Simulation summary

formula  symmetry  functional  result
SrMnO2  Pnma, orthorhombic  r²SCAN+U  calculated density 5.24 g/cm3
Ga2TiO4Se  Pnc2  r²SCAN+U+rVV10  calculated density 4.92 g/cm3; decomposition energy ΔE_d (compound minus competing phases) 147 meV atom⁻¹